Q: What does r²SCAN+rVV10 give for the point defect V<sub>In</sub><sup>0</sup> in CdIn<sub>2</sub>Se<sub>4</sub> in I-42m (In-rich)?
A: The defect formation energy is 4.30 eV.

Task: estimate the r2SCAN result for a neutral Si vacancy in BaHfSi3O9 in P-6c2 (Si-rich).
Answer: defect formation energy 13.39 eV

Q: What does r²SCAN+rVV10 give for the point defect V<sub>Ag</sub><sup>0</sup> in Ag<sub>2</sub>CdSiTe<sub>2</sub>S<sub>2</sub> in C2 (Ag-rich)?
A: The defect formation energy is 0.39 eV.

Task: estimate the r²SCAN+rVV10 result for the point defect V<sub>Se</sub><sup>0</sup> in Ag<sub>2</sub>ZnSnSeS<sub>3</sub> in Cm (Se-rich).
Answer: defect formation energy 1.46 eV

Task: estimate the r2SCAN result for the point defect V<sub>O</sub><sup>0</sup> in double perovskite Ca<sub>2</sub>FeReO<sub>6</sub> (O-rich).
Answer: defect formation energy 4.67 eV

Q: What does r2SCAN give for a neutral N vacancy in DyTaN2 in Pnma (N-rich)?
A: The defect formation energy is 3.48 eV.

Task: estimate the r2SCAN result for the point defect V<sub>Ca</sub><sup>0</sup> in Ca<sub>5</sub>Sb<sub>2</sub>Te<sub>2</sub> in C2/m (Ca-rich).
Answer: defect formation energy 3.75 eV

Q: What does r2SCAN give for a neutral O vacancy in TaO2 in P21/c (O-rich)?
A: The defect formation energy is 5.96 eV.

Q: What does HSE06 give for the point defect V<sub>Se</sub><sup>0</sup> in MgZnSe<sub>2</sub> in I-42d (Se-rich)?
A: The defect formation energy is 4.07 eV.

Q: What does r2SCAN give for the point defect V<sub>Sc</sub><sup>0</sup> in ScPt<sub>2</sub>In<sub>2</sub> in P-3m1 (Sc-rich)?
A: The defect formation energy is 3.55 eV.

Q: What does r2SCAN give for the point defect V<sub>O</sub><sup>0</sup> in Li<sub>4</sub>Fe<sub>3</sub>Cr<sub>3</sub>Sb<sub>2</sub>O<sub>16</sub> in Cm (O-rich)?
A: The defect formation energy is 3.67 eV.

Q: What does r2SCAN give for the point defect V<sub>O</sub><sup>0</sup> in Bi<sub>4</sub>Al<sub>7</sub>CrO<sub>18</sub> in P2 (O-rich)?
A: The defect formation energy is 4.66 eV.

Task: estimate the r²SCAN+rVV10 result for the point defect V<sub>S</sub><sup>0</sup> in SbAsS<sub>3</sub> in P2<sub>1</sub>/c (S-rich).
Answer: defect formation energy 1.08 eV

Task: estimate the r2SCAN result for the point defect V<sub>O</sub><sup>0</sup> in Cu<sub>5</sub>Zn<sub>4</sub>Te<sub>3</sub>O<sub>18</sub> in C2/c (O-rich).
Answer: defect formation energy 1.99 eV

Q: What does r2SCAN give for the point defect V<sub>O</sub><sup>0</sup> in MnIrO<sub>4</sub> in Cmmm (O-rich)?
A: The defect formation energy is 3.29 eV.

Task: estimate the r2SCAN result for the point defect V<sub>Ba</sub><sup>0</sup> in BaAg<sub>3</sub>Ga<sub>2</sub> in Cmcm (Ba-rich).
Answer: defect formation energy 2.44 eV